amorphous InGaZnO_x (In/Ga/Zn molar ratio 2/1/3), In atom (bonded to 6 O; 3.99 Å from the defect) at an O vacancy (charge 0; the missing O was bonded to 1 Ga and 3 Zn; nearest metals Ga at 1.6 Å, Zn at 1.7 Å, Zn at 1.9 Å, Zn at 2.4 Å and Zn at 3.4 Å); DFT (r2SCAN) (remark: not checked against measurements; a learned potential made the glass; with the core hole its sign may differ); In 1s binding energy shift without final-state effects, relative to the In average in the defect-free film 0.19 eV; initial-state In 1s core-level shift (CLS) from the same atom's binding energy in the pristine structure -0.01 eV
amorphous In-Ga-Zn oxide (In:Ga:Zn = 5:1:3), In atom (bonded to 5 O; 2.78 Å from the defect) at an O vacancy (charge +2; the missing O was bonded to 3 In and 1 Zn; nearest metals Zn at 2.1 Å, In at 2.5 Å, In at 2.6 Å, In at 2.8 Å and Zn at 3.1 Å); DFT (r2SCAN) (remark: not checked against measurements; a learned potential made the glass; includes a lasting rearrangement of the glass; without the cell's charged background, about 0.2 eV higher per unit of positive charge; with the core hole its sign may differ); In 1s binding energy shift without final-state effects, relative to the In average in the defect-free film -0.26 eV; initial-state In 1s core-level shift (CLS) from the same atom's binding energy in the pristine structure -0.15 eV
amorphous In-Zn mixed oxide with a molar In-to-Zn ratio of 2:1, In atom (bonded to 5 O; 3.92 Å from the defect) at an O vacancy (charge 0; the missing O was bonded to 4 In; nearest metals In at 2.0 Å, In at 2.0 Å, In at 2.5 Å, In at 2.6 Å and In at 3.3 Å); DFT (r2SCAN) (remark: not checked against measurements; a learned potential made the glass; it may ionize in a larger cell; includes a lasting rearrangement of the glass; with the core hole its sign may differ); In 1s binding energy shift without final-state effects, relative to the In average in the defect-free film 0.03 eV; initial-state In 1s core-level shift (CLS) from the same atom's binding energy in the pristine structure 0.20 eV
amorphous InGaZnO_x (In/Ga/Zn molar ratio 3/1/1), In atom (bonded to 6 O; 2.63 Å from the defect) at an O vacancy holding two H (charge +2; as one H on metal and a hydroxyl; the missing O was bonded to 1 In and 2 Ga; nearest metals Ga at 1.9 Å, Ga at 2.2 Å, In at 2.8 Å, In at 3.4 Å and In at 3.5 Å); DFT (r2SCAN) (remark: not checked against measurements; a learned potential made the glass; without the cell's charged background, about 0.2 eV higher per unit of positive charge; with the core hole its sign may differ); In 1s binding energy shift without final-state effects, relative to the In average in the defect-free film 0.35 eV; initial-state In 1s core-level shift (CLS) from the same atom's binding energy in the pristine structure 0.39 eV
amorphous InGaZnO_x (In/Ga/Zn molar ratio 1/4/1), In atom (bonded to 6 O; 3.55 Å from the defect) at an O vacancy holding one H (charge -1; as H on metal; the missing O was bonded to 1 In and 2 Ga; nearest metals Ga at 1.8 Å, Ga at 2.0 Å, In at 2.5 Å, Zn at 3.3 Å and Ga at 3.4 Å); DFT (r2SCAN) (remark: not checked against measurements; a learned potential made the glass; it may ionize in a larger cell; metals trap two of the electrons, and in HSE06 such forms are almost never as stable as charge +1; without the cell's charged background, about 0.2 eV higher per unit of positive charge; with the core hole its sign may differ); In 1s binding energy shift without final-state effects, relative to the In average in the defect-free film -0.12 eV; initial-state In 1s core-level shift (CLS) from the same atom's binding energy in the pristine structure 0.14 eV
amorphous In-Ga mixed oxide with a molar In-to-Ga ratio of 1:2, In atom (bonded to 6 O; 3.07 Å from the defect) at an O vacancy holding two H (charge +2; as one H on metal and a hydroxyl; the missing O was bonded to 3 Ga; nearest metals Ga at 1.8 Å, Ga at 2.3 Å, Ga at 2.7 Å, Ga at 3.0 Å and Ga at 3.0 Å); DFT (r2SCAN) (remark: not checked against measurements; a learned potential made the glass; without the cell's charged background, about 0.2 eV higher per unit of positive charge; with the core hole its sign may differ); In 1s binding energy shift without final-state effects, relative to the In average in the defect-free film 0.33 eV; initial-state In 1s core-level shift (CLS) from the same atom's binding energy in the pristine structure -0.04 eV
amorphous In-Ga mixed oxide with a molar In-to-Ga ratio of 2:1, In atom (bonded to 6 O; 3.98 Å from the defect) at an O vacancy with one H 4.4 Å away (charge +1; as H on metal; the missing O was bonded to 1 In and 2 Ga; the metals nearest to the vacant site are Ga at 2.1 Å, Ga at 2.5 Å, In at 2.7 Å, In at 3.1 Å and Ga at 3.2 Å); DFT (r2SCAN) (remark: not checked against measurements; a learned potential made the glass; without the cell's charged background, about 0.2 eV higher per unit of positive charge; with the core hole its sign may differ); In 1s binding energy shift without final-state effects, relative to the In average in the defect-free film -0.01 eV; initial-state In 1s core-level shift (CLS) from the same atom's binding energy in the pristine structure 0.04 eV
amorphous InGaZnO_x (In/Ga/Zn molar ratio 10/1/1), In atom (bonded to 5 O; 2.86 Å from the defect) at interstitial H (charge -1; as H on metal; nearest metals In at 1.8 Å, Zn at 2.7 Å, In at 2.9 Å, In at 3.3 Å and Ga at 3.3 Å); DFT (r2SCAN) (remark: not checked against measurements; a learned potential made the glass; the structure isn't a minimum in HSE06; usually not the lowest form at this charge; without the cell's charged background, about 0.2 eV higher per unit of positive charge; with the core hole its sign may differ); In 1s binding energy shift without final-state effects, relative to the In average in the defect-free film -0.33 eV; initial-state In 1s core-level shift (CLS) from the same atom's binding energy in the pristine structure -0.01 eV
amorphous In-Ga mixed oxide with a molar In-to-Ga ratio of 1:1, In atom (with a share of the trapped electrons; neighbours O at 2.08, 2.16, 2.18 and 2.40 Å; nearest metal Ga at 2.95 Å; 1.98 Å from the defect) at an O vacancy (charge 0; the missing O was bonded to 2 In and 1 Ga; nearest metals Ga at 1.6 Å, In at 2.0 Å, In at 2.3 Å, In at 3.6 Å and In at 3.7 Å); DFT (r2SCAN) (remark: not checked against measurements; a learned potential made the glass; with the core hole its sign may differ); In 1s binding energy shift without final-state effects, relative to the In average in the defect-free film 0.67 eV; initial-state In 1s core-level shift (CLS) from the same atom's binding energy in the pristine structure 0.38 eV
amorphous In-Zn mixed oxide with a molar In-to-Zn ratio of 5:1, In atom (bonded to 6 O; 3.47 Å from the defect) at an O vacancy holding two H (charge 0; as two H on metals; the missing O was bonded to 3 In; nearest metals In at 2.0 Å, In at 2.3 Å, In at 2.5 Å, Zn at 2.9 Å and In at 3.4 Å); DFT (r2SCAN) (remark: not checked against measurements; a learned potential made the glass; with the core hole its sign may differ); In 1s binding energy shift without final-state effects, relative to the In average in the defect-free film -0.15 eV; initial-state In 1s core-level shift (CLS) from the same atom's binding energy in the pristine structure -0.30 eV
a-InGaZnO$_{4}$, In atom (bonded to 6 O; 3.76 Å from the defect) at an O vacancy holding one H (charge -1; as H on metal; the missing O was bonded to 2 In and 2 Zn; nearest metals Zn at 1.8 Å, Zn at 2.0 Å, In at 2.1 Å, In at 2.6 Å and Zn at 3.8 Å); DFT (r2SCAN) (remark: not checked against measurements; a learned potential made the glass; it may ionize in a larger cell; metals trap two of the electrons, and in HSE06 such forms are almost never as stable as charge +1; without the cell's charged background, about 0.2 eV higher per unit of positive charge; with the core hole its sign may differ); In 1s binding energy shift without final-state effects, relative to the In average in the defect-free film -0.32 eV; initial-state In 1s core-level shift (CLS) from the same atom's binding energy in the pristine structure -0.35 eV
amorphous InGaZnO_x (In/Ga/Zn molar ratio 4/1/1), In atom (with a share of the trapped electrons; neighbours O at 2.10, 2.13 and 2.14 Å; nearest metal In at 2.74 Å; 3.69 Å from the defect) at interstitial H (charge -1; as a hydroxyl; nearest metals Zn at 2.5 Å, In at 2.5 Å, In at 2.7 Å, In at 2.8 Å and In at 3.0 Å); DFT (r2SCAN) (remark: not checked against measurements; a learned potential made the glass; metals trap two of the electrons, and in HSE06 such forms are almost never as stable as charge +1; includes a lasting rearrangement of the glass; without the cell's charged background, about 0.2 eV higher per unit of positive charge; with the core hole its sign may differ); In 1s binding energy shift without final-state effects, relative to the In average in the defect-free film 0.44 eV; initial-state In 1s core-level shift (CLS) from the same atom's binding energy in the pristine structure 0.31 eV
amorphous InGaZnO_x (In/Ga/Zn molar ratio 2/3/1), In atom (bonded to 6 O; to 5 O without the defect; 3.56 Å from the defect) at an O vacancy with one H 2.1 Å away (charge -1; as H on metal; the missing O was bonded to 1 In and 2 Ga; the metals nearest to the vacant site are Ga at 1.6 Å, Ga at 1.6 Å, In at 2.3 Å, Ga at 3.5 Å and Ga at 3.8 Å); DFT (r2SCAN) (remark: not checked against measurements; a learned potential made the glass; metals trap two of the electrons, and in HSE06 such forms are almost never as stable as charge +1; without the cell's charged background, about 0.2 eV higher per unit of positive charge; with the core hole its sign may differ); In 1s binding energy shift without final-state effects, relative to the In average in the defect-free film -0.16 eV; initial-state In 1s core-level shift (CLS) from the same atom's binding energy in the pristine structure -0.15 eV
amorphous In-Ga oxide (In:Ga = 3:1), In atom (neighbours O at 2.02, 2.14, 2.19, 2.22 and 2.26 Å; nearest metal In at 3.18 Å), defect-free, quenched sample 6; DFT (r2SCAN) (remark: not checked against measurements; a learned potential made the glass); In 1s binding energy shift without final-state effects, relative to the In average in the defect-free film 0.38 eV